gallium monoarsenide [F-43m], Bi substituting for As at the Ga core of a 90° Shockley partial, Burgers vector 1/6⟨112⟩, line along ⟨110⟩, glide plane (111), core structure: glide set, with the double-period reconstruction, one defect per 16.0 Å of line / r2SCAN / shortest interatomic distance to Bi at the core in charge state 0: 2.68 angstrom / Loewdin partial charge of the bismuth atom at the dislocation core, for overall defect charge 0: 0.19 e / distance from the dislocation core center to the most stable site, q = 0: 4.1 angstrom / excess Voronoi cell volume in the defect-free core at its preferred segregation site (charge state 0): 8.1 %